DFT results

Task: estimate the DFT-PBEsol result for ordered In₀.₅Ga₀.₅Sb (Cm).
Answer: mean interatomic distance between indium and its 4 nearest neighbouring atoms 2.797 Å

Q: What does DFT-PBE give for In₄Ga₃AlN₈ (Pm)?
A: The mean interatomic distance between indium and its 4 nearest neighbouring atoms is 2.152 Å.

Task: estimate the DFT-PBE result for MgIn₆HfO₁₂ (C2).
Answer: mean interatomic distance between indium and its 4 nearest neighbouring atoms 2.109 Å

Q: What does DFT-PBEsol give for Mg₄AlIn₃P₄O₂₀ (P1)?
A: The mean interatomic distance between indium and its 4 nearest neighbouring atoms is 2.035 Å.

Q: What does DFT-PBEsol give for MgIn2SnN4 (Pm)?
A: The mean interatomic distance between indium and its 4 nearest neighbouring atoms is 2.150 Å.

Q: What does DFT-PBEsol give for Hg₂AlIn₃Se₈ (C2)?
A: The mean interatomic distance between indium and its 4 nearest neighbouring atoms is 2.607 Å and the mean interatomic distance between aluminum and its 4 nearest neighbouring atoms is 2.419 Å.

Task: estimate the DFT (LDA) result for Y₂Ga₂AlInN₆ (P1).
Answer: mean interatomic distance between indium and its 4 nearest neighbouring atoms 2.130 Å

Q: What does DFT-PBE give for In₅Ga₃Al₂As₁₀ (Pm)?
A: The mean interatomic distance between indium and its 4 nearest neighbouring atoms is 2.654 Å and the mean interatomic distance between gallium and its 4 nearest neighbouring atoms is 2.512 Å.